Simulation summary

When an O atom (neighbours Ga at 1.83 Å (which has 3 O), Ga at 1.86 Å (4 O), Zn at 1.99 Å (4 O); 2.99 Å from the defect) at an O vacancy (charge +1; the missing O was bonded to 3 Ga; nearest metals Ga at 1.8 Å, Ga at 2.4 Å, Ga at 2.8 Å, Ga at 2.9 Å and Ga at 3.1 Å) in amorphous In-Ga-Zn oxide (In:Ga:Zn = 1:4:1) is calculated with HSE06 on r2SCAN geometries (remark: not checked against measurements; a learned potential made the glass; this form is never the stable one in HSE06), the isotropic ¹⁷O hyperfine coupling is -47.9 MHz, the principal ¹⁷O hyperfine value (smallest in size) is -36.3 MHz, the principal ¹⁷O hyperfine value (middle in size) is -37.1 MHz and the principal ¹⁷O hyperfine value (largest in size) is -70.3 MHz.
When an O atom (neighbours Ga at 1.92 Å (which has 4 O), Zn at 2.02 Å (4 O), Zn at 2.03 Å (3 O), Zn at 2.10 Å (5 O); 2.88 Å from the defect) at an O vacancy (charge +1; the missing O was bonded to 1 In and 3 Zn; nearest metals Zn at 1.7 Å, Zn at 1.9 Å, In at 2.1 Å, Zn at 2.5 Å and Ga at 3.6 Å) in amorphous In-Ga-Zn-O (In:Ga:Zn = 1:1:4) is calculated with LAK on r2SCAN geometries (remark: not checked against measurements; a learned potential made the glass; it may ionize in a larger cell; this form is never the stable one in HSE06), the isotropic ¹⁷O hyperfine coupling is -59.0 MHz, the principal ¹⁷O hyperfine value (smallest in size) is -50.9 MHz, the principal ¹⁷O hyperfine value (middle in size) is -51.4 MHz and the principal ¹⁷O hyperfine value (largest in size) is -74.8 MHz.
We ran r2SCAN on an O atom (neighbours Ga at 1.84 Å (which has 3 O), Zn at 1.92 Å (4 O), Zn at 1.95 Å (4 O); 3.33 Å from the defect) at an O vacancy holding one H (charge 0; as H on metal; the missing O was bonded to 2 Ga and 1 Zn; nearest metals Ga at 1.6 Å, Ga at 2.0 Å, Zn at 2.2 Å, Ga at 3.3 Å and Ga at 3.5 Å) in amorphous Ga-Zn oxide (Ga:Zn = 1:1) (remark: not checked against measurements; a learned potential made the glass; it may ionize in a larger cell; this form is never the stable one in HSE06) and found that its isotropic ¹⁷O hyperfine coupling is -68.1 MHz, its principal ¹⁷O hyperfine value (smallest in size) is -58.3 MHz, its principal ¹⁷O hyperfine value (middle in size) is -58.5 MHz and its principal ¹⁷O hyperfine value (largest in size) is -87.5 MHz.
When an O atom (neighbours Ga at 1.85 Å (which has 3 O), Zn at 1.93 Å (4 O), In at 2.09 Å (6 O); 3.51 Å from the defect) at an O vacancy (charge +1; the missing O was bonded to 1 In, 1 Ga and 1 Zn; nearest metals Zn at 1.9 Å, Ga at 2.0 Å, In at 2.6 Å, Ga at 2.6 Å and In at 2.9 Å) in amorphous InGaZnO4 is calculated with LAK on r2SCAN geometries (remark: not checked against measurements; a learned potential made the glass; it may ionize in a larger cell; this form is never the stable one in HSE06), the isotropic ¹⁷O hyperfine coupling is -27.0 MHz, the principal ¹⁷O hyperfine value (smallest in size) is -16.2 MHz, the principal ¹⁷O hyperfine value (middle in size) is -16.7 MHz and the principal ¹⁷O hyperfine value (largest in size) is -48.0 MHz.
We ran LAK on r2SCAN geometries on an O atom (neighbours Zn at 1.95 Å (which has 4 O), In at 2.14 Å (5 O), In at 2.17 Å (5 O), In at 2.33 Å (6 O); 2.84 Å from the defect) at an O vacancy (charge +1; the missing O was bonded to 3 In and 1 Zn; nearest metals In at 2.1 Å, In at 2.3 Å, Zn at 2.6 Å, In at 2.7 Å and Zn at 2.9 Å) in amorphous In-Ga-Zn-O (In:Ga:Zn = 3:1:1) (remark: not checked against measurements; a learned potential made the glass; it may ionize in a larger cell; this form is never the stable one in HSE06) and found that its isotropic ¹⁷O hyperfine coupling is -113 MHz, its principal ¹⁷O hyperfine value (smallest in size) is -105 MHz, its principal ¹⁷O hyperfine value (middle in size) is -105 MHz and its principal ¹⁷O hyperfine value (largest in size) is -129 MHz.
We ran HSE06 on r2SCAN geometries on an O atom (neighbours Zn at 1.91 Å (which has 4 O), Zn at 1.97 Å (4 O), Zn at 1.99 Å (4 O), Zn at 2.00 Å (4 O); 2.66 Å from the defect) at interstitial H (charge 0; as H on metal; nearest metals Zn at 1.8 Å, Zn at 1.8 Å, Zn at 2.6 Å, Zn at 2.7 Å and Zn at 3.1 Å) in amorphous Ga-Zn oxide (Ga:Zn = 1:5) (remark: a learned potential made the glass; the structure isn't a minimum in HSE06; this form is never the stable one in HSE06) and found that its isotropic ¹⁷O hyperfine coupling is -14.2 MHz, its principal ¹⁷O hyperfine value (smallest in size) is -1.5 MHz, its principal ¹⁷O hyperfine value (middle in size) is -1.7 MHz and its principal ¹⁷O hyperfine value (largest in size) is -39.5 MHz.
We ran LAK on r2SCAN geometries on an O atom (neighbours Ga at 1.84 Å (which has 4 O), Ga at 1.89 Å (3 O), Ga at 1.91 Å (5 O); 3.19 Å from the defect) at an O vacancy (charge +1; the missing O was bonded to 1 Ga and 2 Zn; nearest metals Ga at 1.9 Å, Zn at 2.3 Å, Zn at 2.5 Å, Ga at 3.3 Å and Ga at 3.5 Å) in amorphous Ga-Zn oxide (Ga:Zn = 5:1) (remark: not checked against measurements; a learned potential made the glass; this form is never the stable one in HSE06) and found that its isotropic ¹⁷O hyperfine coupling is -61.8 MHz, its principal ¹⁷O hyperfine value (smallest in size) is -52.7 MHz, its principal ¹⁷O hyperfine value (middle in size) is -53.0 MHz and its principal ¹⁷O hyperfine value (largest in size) is -79.7 MHz.
We ran LAK on r2SCAN geometries on an O atom (neighbours Zn at 1.98 Å (which has 4 O), In at 2.10 Å (6 O), In at 2.13 Å (6 O), In at 2.51 Å (6 O); H at 2.16 Å; 2.16 Å from the defect) at interstitial H (charge 0; as H on metal; nearest metals Zn at 1.7 Å, In at 2.2 Å, Zn at 2.3 Å, In at 2.6 Å and Zn at 2.9 Å) in In-Zn-O in the amorphous phase (In:Zn at. ratio 1:1) (remark: a learned potential made the glass; the structure isn't a minimum in HSE06; this form is never the stable one in HSE06) and found that its isotropic ¹⁷O hyperfine coupling is -35.3 MHz, its principal ¹⁷O hyperfine value (smallest in size) is -10.8 MHz, its principal ¹⁷O hyperfine value (middle in size) is -11.1 MHz and its principal ¹⁷O hyperfine value (largest in size) is -84.1 MHz.
We ran HSE06 on r2SCAN geometries on an O atom (neighbours Ga at 1.87 Å (which has 4 O), Ga at 1.89 Å (4 O), Ga at 2.14 Å (5 O); 2.82 Å from the defect) at an O vacancy (charge +1; the missing O was bonded to 3 Ga; nearest metals Ga at 1.7 Å, Ga at 2.0 Å, Ga at 2.3 Å, Ga at 3.1 Å and Ga at 3.6 Å) in non-crystalline Ga2O3 (remark: not checked against measurements; a learned potential made the glass; this form is never the stable one in HSE06) and found that its isotropic ¹⁷O hyperfine coupling is -69.4 MHz, its principal ¹⁷O hyperfine value (smallest in size) is -58.3 MHz, its principal ¹⁷O hyperfine value (middle in size) is -58.9 MHz and its principal ¹⁷O hyperfine value (largest in size) is -91.0 MHz.
We ran LAK on r2SCAN geometries on an O atom (neighbours Zn at 1.92 Å (which has 5 O), In at 2.09 Å (6 O), In at 2.14 Å (5 O), Zn at 2.14 Å (5 O); 2.5 Å from the defect) at interstitial H (charge 0; as H on metal; nearest metals Zn at 1.7 Å, In at 2.2 Å, Zn at 2.3 Å, Zn at 2.7 Å and In at 3.2 Å) in In-Zn-O in the amorphous phase (In:Zn at. ratio 1:2) (remark: a learned potential made the glass; the structure isn't a minimum in HSE06; this form is never the stable one in HSE06) and found that its isotropic ¹⁷O hyperfine coupling is -12.8 MHz, its principal ¹⁷O hyperfine value (smallest in size) is 1.7 MHz, its principal ¹⁷O hyperfine value (middle in size) is 1.7 MHz and its principal ¹⁷O hyperfine value (largest in size) is -41.9 MHz.
We ran LAK on r2SCAN geometries on an O atom (neighbours Ga at 1.82 Å (which has 3 O), Zn at 1.88 Å (3 O), Zn at 1.90 Å (4 O); 2.79 Å from the defect) at an O vacancy (charge +1; the missing O was bonded to 2 Ga and 1 Zn; nearest metals Ga at 1.7 Å, Ga at 1.7 Å, Zn at 2.0 Å, Zn at 3.1 Å and Zn at 3.5 Å) in amorphous In-Ga-Zn-O (In:Ga:Zn = 1:3:6) (remark: not checked against measurements; a learned potential made the glass; this form is never the stable one in HSE06) and found that its isotropic ¹⁷O hyperfine coupling is -68.5 MHz, its principal ¹⁷O hyperfine value (smallest in size) is -58.2 MHz, its principal ¹⁷O hyperfine value (middle in size) is -58.5 MHz and its principal ¹⁷O hyperfine value (largest in size) is -88.7 MHz.
We ran r2SCAN on an O atom (neighbours Ga at 1.80 Å (which has 3 O), Zn at 2.08 Å (5 O), Zn at 2.13 Å (4 O); 2.07 Å from the defect) at an O vacancy (charge +1; the missing O was bonded to 1 In, 1 Ga and 2 Zn; nearest metals Ga at 1.6 Å, In at 2.1 Å, Zn at 2.2 Å, Zn at 2.9 Å and Zn at 2.9 Å) in amorphous In-Ga-Zn-O (In:Ga:Zn = 5:1:6) (remark: not checked against measurements; a learned potential made the glass; it may ionize in a larger cell; this form is never the stable one in HSE06) and found that its isotropic ¹⁷O hyperfine coupling is -44.3 MHz, its principal ¹⁷O hyperfine value (smallest in size) is -28.3 MHz, its principal ¹⁷O hyperfine value (middle in size) is -28.5 MHz and its principal ¹⁷O hyperfine value (largest in size) is -76.0 MHz.
When an O atom (neighbours Ga at 1.91 Å (which has 3 O), Ga at 1.98 Å (4 O), Zn at 2.09 Å (4 O), Zn at 2.28 Å (4 O); 3.56 Å from the defect) at an O vacancy holding one H (charge 0; as H on metal; the missing O was bonded to 2 Ga and 1 Zn; nearest metals Ga at 1.7 Å, Ga at 2.1 Å, Zn at 2.2 Å, Ga at 3.1 Å and Ga at 3.3 Å) in amorphous Ga-Zn oxide (Ga:Zn = 2:1) is calculated with LAK on r2SCAN geometries (remark: not checked against measurements; a learned potential made the glass; it may ionize in a larger cell; this form is never the stable one in HSE06), the isotropic ¹⁷O hyperfine coupling is -120 MHz, the principal ¹⁷O hyperfine value (smallest in size) is -107 MHz, the principal ¹⁷O hyperfine value (middle in size) is -107 MHz and the principal ¹⁷O hyperfine value (largest in size) is -147 MHz.
We ran LAK on r2SCAN geometries on an O atom (neighbours Zn at 2.04 Å (which has 5 O), In at 2.07 Å (3 O), In at 2.18 Å (6 O), In at 2.27 Å (6 O); 2.77 Å from the defect) at an O vacancy (charge +1; the missing O was bonded to 1 In and 2 Zn; nearest metals In at 1.4 Å, Zn at 2.5 Å, Zn at 2.8 Å, In at 3.0 Å and Zn at 3.2 Å) in amorphous In-Ga-Zn-O (In:Ga:Zn = 2:1:3) (remark: not checked against measurements; a learned potential made the glass; this form is never the stable one in HSE06) and found that its isotropic ¹⁷O hyperfine coupling is -46.4 MHz, its principal ¹⁷O hyperfine value (smallest in size) is -31.6 MHz, its principal ¹⁷O hyperfine value (middle in size) is -32.6 MHz and its principal ¹⁷O hyperfine value (largest in size) is -75.0 MHz.
When an O atom (neighbours Ga at 2.02 Å (which has 6 O), In at 2.14 Å (4 O), In at 2.27 Å (5 O), In at 2.32 Å (4 O); 2.91 Å from the defect) at an O vacancy (charge +1; the missing O was bonded to 4 In; nearest metals In at 1.9 Å, In at 2.3 Å, In at 2.5 Å, In at 2.7 Å and In at 3.6 Å) in amorphous In-Ga-Zn-O (In:Ga:Zn = 2:1:1) is calculated with LAK on r2SCAN geometries (remark: not checked against measurements; a learned potential made the glass; this form is never the stable one in HSE06), the isotropic ¹⁷O hyperfine coupling is -38.5 MHz, the principal ¹⁷O hyperfine value (smallest in size) is -30.2 MHz, the principal ¹⁷O hyperfine value (middle in size) is -30.3 MHz and the principal ¹⁷O hyperfine value (largest in size) is -55.0 MHz.
When an O atom (neighbours Ga at 1.83 Å (which has 4 O), Zn at 1.98 Å (4 O), Zn at 2.15 Å (4 O); 2.41 Å from the defect) at interstitial H (charge 0; as H on metal; nearest metals Zn at 1.7 Å, Zn at 1.9 Å, Zn at 2.7 Å, In at 2.8 Å and Zn at 2.8 Å) in amorphous In-Ga-Zn oxide (In:Ga:Zn = 1:3:2) is calculated with HSE06 on r2SCAN geometries (remark: a learned potential made the glass; this form is never the stable one in HSE06), the isotropic ¹⁷O hyperfine coupling is -41.2 MHz, the principal ¹⁷O hyperfine value (smallest in size) is -22.5 MHz, the principal ¹⁷O hyperfine value (middle in size) is -22.7 MHz and the principal ¹⁷O hyperfine value (largest in size) is -78.6 MHz.
We ran r2SCAN on an O atom (neighbours Ga at 1.91 Å (which has 5 O), Ga at 2.05 Å (4 O), In at 2.10 Å (5 O), In at 2.24 Å (6 O); 2.73 Å from the defect) at an O vacancy holding one H (charge 0; as H on metal; the missing O was bonded to 3 In and 1 Zn; nearest metals In at 1.9 Å, Ga at 1.9 Å, In at 2.5 Å, In at 3.0 Å and Zn at 3.0 Å) in amorphous In-Ga-Zn-O (In:Ga:Zn = 4:1:1) (remark: not checked against measurements; a learned potential made the glass; the structure isn't a minimum in HSE06; it may ionize in a larger cell; this form is never the stable one in HSE06) and found that its isotropic ¹⁷O hyperfine coupling is -30.6 MHz, its principal ¹⁷O hyperfine value (smallest in size) is -23.3 MHz, its principal ¹⁷O hyperfine value (middle in size) is -23.4 MHz and its principal ¹⁷O hyperfine value (largest in size) is -45.1 MHz.
When an O atom (neighbours Ga at 1.80 Å (which has 4 O), Ga at 1.84 Å (3 O), In at 2.21 Å (6 O); 2.9 Å from the defect) at an O vacancy (charge +1; the missing O was bonded to 1 In, 1 Ga and 2 Zn; nearest metals Ga at 1.9 Å, Zn at 2.2 Å, Zn at 2.2 Å, In at 2.9 Å and Ga at 3.2 Å) in amorphous In-Ga-Zn-O (In:Ga:Zn = 4:2:3) is calculated with r2SCAN (remark: not checked against measurements; a learned potential made the glass; this form is never the stable one in HSE06), the isotropic ¹⁷O hyperfine coupling is -30.9 MHz, the principal ¹⁷O hyperfine value (smallest in size) is -22.2 MHz, the principal ¹⁷O hyperfine value (middle in size) is -22.6 MHz and the principal ¹⁷O hyperfine value (largest in size) is -47.8 MHz.
When an O atom (neighbours Ga at 1.82 Å (which has 3 O), Zn at 1.89 Å (5 O), Zn at 1.93 Å (4 O); 2.41 Å from the defect) at an O vacancy (charge +1; the missing O was bonded to 1 In, 2 Ga and 1 Zn; nearest metals Ga at 1.8 Å, In at 1.9 Å, Ga at 2.1 Å, Zn at 2.5 Å and Zn at 3.5 Å) in amorphous In-Ga-Zn-O (In:Ga:Zn = 1:2:1) is calculated with LAK on r2SCAN geometries (remark: not checked against measurements; a learned potential made the glass; this form is never the stable one in HSE06), the isotropic ¹⁷O hyperfine coupling is -36.1 MHz, the principal ¹⁷O hyperfine value (smallest in size) is -25.3 MHz, the principal ¹⁷O hyperfine value (middle in size) is -25.7 MHz and the principal ¹⁷O hyperfine value (largest in size) is -57.2 MHz.
When an O atom (neighbours Zn at 1.88 Å (which has 3 O), Zn at 1.90 Å (4 O), In at 2.07 Å (5 O); H at 2.27 Å; 2.27 Å from the defect) at an O vacancy holding two H (charge +1; as two H on metals; the missing O was bonded to 1 In and 3 Zn; nearest metals Zn at 1.8 Å, Zn at 2.1 Å, In at 2.1 Å, Zn at 2.6 Å and Zn at 3.5 Å) in amorphous In-Ga-Zn oxide (In:Ga:Zn = 1:1:2) is calculated with HSE06 on r2SCAN geometries (remark: a learned potential made the glass; this form is never the stable one in HSE06), the isotropic ¹⁷O hyperfine coupling is -14.3 MHz, the principal ¹⁷O hyperfine value (smallest in size) is 1.6 MHz, the principal ¹⁷O hyperfine value (middle in size) is 1.8 MHz and the principal ¹⁷O hyperfine value (largest in size) is -46.3 MHz.
When an O atom (neighbours Zn at 2.01 Å (which has 4 O), In at 2.17 Å (6 O), In at 2.18 Å (5 O), In at 2.32 Å (6 O); 2.54 Å from the defect) at interstitial H (charge 0; as H on metal; nearest metals Zn at 1.7 Å, In at 2.3 Å, Zn at 2.4 Å, Zn at 2.6 Å and In at 3.2 Å) in amorphous In-Zn oxide (In:Zn = 2:1) is calculated with r2SCAN (remark: a learned potential made the glass; the structure isn't a minimum in HSE06; this form is never the stable one in HSE06), the isotropic ¹⁷O hyperfine coupling is -27.4 MHz, the principal ¹⁷O hyperfine value (smallest in size) is -4.5 MHz, the principal ¹⁷O hyperfine value (middle in size) is -4.7 MHz and the principal ¹⁷O hyperfine value (largest in size) is -72.9 MHz.
When an O atom (neighbours In at 2.14 Å (which has 3 O), In at 2.17 Å (6 O), In at 2.18 Å (5 O), In at 2.41 Å (6 O); 2.83 Å from the defect) at an O vacancy holding one H (charge 0; as H on metal; the missing O was bonded to 2 In and 2 Ga; nearest metals Ga at 1.9 Å, Ga at 2.1 Å, In at 2.2 Å, In at 2.6 Å and Ga at 3.4 Å) in In-Ga-O in the amorphous phase (In:Ga at. ratio 2:1) is calculated with r2SCAN (remark: not checked against measurements; a learned potential made the glass; it may ionize in a larger cell; this form is never the stable one in HSE06), the isotropic ¹⁷O hyperfine coupling is -85.0 MHz, the principal ¹⁷O hyperfine value (smallest in size) is -71.0 MHz, the principal ¹⁷O hyperfine value (middle in size) is -71.0 MHz and the principal ¹⁷O hyperfine value (largest in size) is -113 MHz.
When an O atom (neighbours Ga at 1.84 Å (which has 3 O), In at 2.17 Å (6 O), Zn at 2.19 Å (5 O), In at 2.34 Å (6 O); 3.02 Å from the defect) at an O vacancy (charge +1; the missing O was bonded to 2 Ga and 1 Zn; nearest metals Ga at 1.7 Å, Zn at 2.0 Å, Ga at 2.3 Å, Zn at 3.0 Å and In at 3.1 Å) in amorphous In-Ga-Zn-O (In:Ga:Zn = 2:1:2) is calculated with r2SCAN (remark: not checked against measurements; a learned potential made the glass; it may ionize in a larger cell; this form is never the stable one in HSE06), the isotropic ¹⁷O hyperfine coupling is -50.7 MHz, the principal ¹⁷O hyperfine value (smallest in size) is -40.1 MHz, the principal ¹⁷O hyperfine value (middle in size) is -40.2 MHz and the principal ¹⁷O hyperfine value (largest in size) is -71.9 MHz.
We ran r2SCAN on an O atom (neighbours Ga at 1.84 Å (which has 4 O), Ga at 1.86 Å (4 O), In at 2.39 Å (4 O); 4.26 Å from the defect) at an O vacancy holding one H (charge 0; as H on metal; the missing O was bonded to 3 Ga; nearest metals Ga at 1.8 Å, Ga at 1.8 Å, Ga at 2.4 Å, Ga at 3.4 Å and Ga at 3.5 Å) in In-Ga-O in the amorphous phase (In:Ga at. ratio 1:5) (remark: not checked against measurements; a learned potential made the glass; this form is never the stable one in HSE06) and found that its isotropic ¹⁷O hyperfine coupling is -94.0 MHz, its principal ¹⁷O hyperfine value (smallest in size) is -84.0 MHz, its principal ¹⁷O hyperfine value (middle in size) is -84.0 MHz and its principal ¹⁷O hyperfine value (largest in size) is -114 MHz.